[DFT (r2SCAN)] CsCl-type LiAg (Pm-3m), (110) facet, 4.4 Å thick layer: ⟨d_NN⟩ = 2.771 Å, z_max − z_min of the slab's atomic positions = 2.917 Å, shortest interatomic distance = 2.770 Å
[DFT-PBEsol] Ca2Ti2MnO8 (C2/m), (110) facet, 5.2 Å thick layer: surface energy σ = 0.96 J m⁻²
[PBE+D3(BJ)] LiCd (Fd-3m), (311) facet, 7.8 Å thick layer (remark: doubtful: it includes the strain energy of another functional's geometry): surface energy σ = 1.06 J m⁻²
[DFT-PBE] MgGe2O5 (Cmcm): formation enthalpy = -1.85 eV atom⁻¹
[DFT (LDA)] VSn2S3Se3 (Cm): near-Fermi-level density of states (DOS, window half-width ≈ 0.2 eV) = 0.368 states/eV per atom, spin polarisation near the Fermi level = 31.99 %, maximum atom-resolved spin moment = 0.701 μB
[DFT-PBEsol] Al3NPSb (Cm), (010) facet, 3.6 Å thick layer: E_vac − E_CBM = 3.90 eV
[HSE06@PBE] hexagonal ZnS, (11-20) facet, 9.5 Å thick layer: valence band maximum below the vacuum level = 6.97 eV [experimental value: ZnS (phase not stated): ionisation energy = 7.5 eV (photothreshold)]
[PBE+D3] InGa3Al2As6 (Pm) (remark: doubtful: it includes the strain energy of another functional's geometry): mixing enthalpy with respect to Pm In2AlAs3 and Pm Ga2AlAs3 = 9.291 meV/atom
[hybrid DFT (HSE06)] LiH (Fm-3m), neutral Li vacancy, 54-atom cell: calculated largest gap near E_F = 3.944 eV, calculated HOMO-LUMO energy gap ΔE_HL = 0.000 eV
[r2SCAN+rVV10] W4SeTe7 (Cm), As substituting for Te (As_{Te}) (site 6 of 7), site fraction 1/14 (remark: doubtful: the moment doesn't fit the electron count, so bands are partly filled on this k-mesh): total spin magnetic moment of the cell = 0.750 μB, maximum atom-resolved spin moment = 0.127 μB
[DFT (r2SCAN)] SnPt2S2Te4, two-dimensional crystal: valence band maximum below the vacuum level = 5.55 eV
[HSE06@PBE] 2H-SiC, (11-20) facet, H-terminated 4.6 Å slab: E_vac − E_CBM = 1.41 eV